First-principles data

crystal; case; theory; remark; result
CF2 adsorbate on Si(111) with a complete Si–H termination layer; molecularly adsorbed at 0.87 per nm²; RPBE-D3//r2SCAN+rVV10; "not checked against measurements; at best metastable, as a reacted form is lower in r2SCAN+rVV10"; ΔE_ads (negative means binding) -0.07 eV
MeOH adsorbed on chlorinated monoclinic HfO2(-111), with 2.3 terminal Cl and 6.9 bridging Cl per nm²; coverage 0.76 per nm², intact; HSE06-D3//r2SCAN+rVV10; not checked against measurements; ΔE_ads (negative means binding) -0.49 eV
ClF3 on α-quartz SiO2(0001) with 9.7 geminal silanols per nm²; molecularly adsorbed at 0.70 per nm²; rev-vdW-DF2//r2SCAN+rVV10; the same calculation in r2SCAN+rVV10 missed its lab check; ΔE_ads (negative means binding) -0.50 eV
SiF3I(ads) on IrSi(011) (b < a < c setting) with outermost Si layer; -; RPBE//rev-vdW-DF2; the same calculation in rev-vdW-DF2 missed its lab check; "binding energy to the surface (negative if bound) 0.24 eV; ΔE_form (ref. HF(g), SiH4(g), HI(g), H2(g)) -3.74 eV"
C2H2 adsorbed on bare Mo(110); coverage 0.89 per nm², intact; RPBE; the same calculation in r2SCAN+rVV10 missed its lab check; ΔE_ads (negative means binding) -3.45 eV
cyclo[CH2CH2CH2CH2CH2] adsorbed on Si-terminated C49-TiSi2(021) (axes a < c < b); -; RPBE//rev-vdW-DF2; the same calculation in rev-vdW-DF2 missed its lab check; "binding energy to the surface (negative if bound) 0.20 eV; formation energy with CH4(g) and H2(g) as reference states 4.30 eV"
EtI adsorbed on hydroxylated monoclinic ZrO2(-111), with 4.5 bridging OH per nm²; coverage 0.75 per nm², intact; r2SCAN+rVV10; not checked against measurements; ΔE_ads (negative means binding) -0.75 eV
SiH2(NMe2)2 adsorbed on bare α-Al2O3(0001); molecularly adsorbed at 0.73 per nm²; rev-vdW-DF2//r2SCAN+rVV10; "not checked against measurements; partly dissociated, with a bond stretched by over 18%; a bond of the surface opens"; ΔE_ads (negative means binding) -2.96 eV